Computed values

We ran r2SCAN on the ZrCuAl(11-20) surface [P-6m2, hexagonal] (6.3 Å film) and found that its E_surf is 1.95 J m-2. We ran r2SCAN on the point defect Ga_Sn (11-fold site) in LaRhSn5 [P4/mmm, tetragonal] (1 in 20) (remark: doubtful: the cells may differ in a second way, such as a distortion that only some of them made, so their differences needn't come from the stated change) and found that its cell length a is 4.669 Å, its unit-cell edge length c is 7.965 Å, its mean distance between the dopant and its 11 nearest neighbours is 3.123 Å and its relative change in mean atomic volume is 0.055 %. When LaYNi4Sn2 [P-6m2, hexagonal] is calculated with PET-OMat-S (machine-learned potential) (remark: without LO-TO splitting), the top zone-centre optical mode is 206 cm⁻¹. When the YScAuAg(110) surface [F-43m, cubic] (9.8 Å film) is calculated with mBEEF, the electronic density of states near the Fermi level (within about 0.2 eV) is 0.901 states/eV per atom. When the TaNbW2(110) surface [Fm-3m, cubic] (6.8 Å film) is calculated with r2SCAN, the avg. NN distance r_NN is 2.764 Å, the height difference between the highest and lowest nuclei in the film is 4.550 Å and the shortest nearest-neighbor distance is 2.746 Å. We ran PBEsol+U on the (010) surface of CoAsS [Pca21] (16.5 Å film) and found that its E_surf is 1.52 J m-2. We ran r2SCAN on the Hf2NbWC4(010) surface [C2/m, monoclinic] (6.3 Å film) and found that its calculated VBM–CBM gap is 0.00 eV. Measurements on AuIn2 (Fm-3m) find a formation enthalpy of -18 kcal/mol, or -0.26 eV/atom (298.15 K). We ran HSE06 on AuIn2 [Fm-3m] (remark: doubtful: it includes the strain energy of another functional's geometry) and found that its formation enthalpy is -0.27 eV per atom. In the lab, InP (F-43m) shows a density of 4.79 g/cm³ (300 K). When rock-salt InP [Fm-3m] is calculated with r2SCAN, the cell length a is 5.495 Å, the volumetric mass density is 5.835 g/cm³, the avg. NN distance r_NN is 2.748 Å and the average distance from In to its 6 nearest neighbors is 2.748 Å. When the neutral point defect Cu_i in VSn3S8 [R-3m, rhombohedral] (24-atom cell, from the pure elements) is calculated with AM05 (remark: doubtful: it includes the strain energy of another functional's geometry), the ΔE_f is -1.10 eV. We ran PBEsol+D3(BJ) on the neutral point defect V_Al in a sheet of NaAlP2Se6 (40-atom cell) and found that its work function φ is 6.07 eV. We ran r2SCAN on In4Bi3Sb [P-43m, cubic] and found that its volumetric mass density is 6.647 g/cm³, its avg. NN distance r_NN is 2.885 Å, its cell length a is 6.707 Å, its average distance from Sb to its 4 nearest neighbors is 2.864 Å and its average distance from Bi to its 4 nearest neighbors is 2.918 Å.